HISS gives β-HfBaP2O8 a calculated energy gap of 7.21 eV. Experiment gives unstrained CuSbS2 (Pnma) a band gap of 1.5 eV (approximate). RS-DDH predicts that chalcostibite copper antimony disulfide (-0.8% uniaxial deformation along [010]) has a calculated energy gap of 1.56 eV. r²SCAN predicts that trigonal ordered Cd0.5Zn0.5Se0.5Te0.5 in P3m1, #156 has a calculated energy gap of 0.54 eV. DD-RSH-CAM+SOC gives rhombohedral ordered Mg1.5Zn0.5SiO4 in R-3m, #166 (with the lattice vectors of Mg3ZnGe2O8) a calculated energy gap of 7.37 eV. GW (G0W0@HSE06) gives rhombohedral GaIn3YN5 in R3m, #160 a calculated energy gap of 1.12 eV. rVV10 predicts that monoclinic TeSe2 in C2, #5 (remark: doubtful: it relaxed to a cell whose proportions differ from the given one's by over 8%) has a calculated energy gap of 0.35 eV. HSE predicts that Rb2ZnO2 in Ibam has a calculated energy gap of 3.57 eV. WC gives CdMg3S2Te2 in Pm a calculated energy gap of 0.88 eV. DD-RSH-CAM predicts that rhombohedral Ga3PO7 in R3m, #160 has a calculated energy gap of 7.57 eV. HISS predicts that trigonal AlB2P2Sb in P3m1, #156 has a calculated energy gap of 1.27 eV. HISS predicts that rhombohedral NaScSe2 in R3m, #160 (with the lattice vectors of ScAgSe2) has a calculated energy gap of 2.95 eV. DFT-LDA predicts that trigonal Zn3Mg3S5Se in P3m1, #156 has a calculated energy gap of 1.56 eV.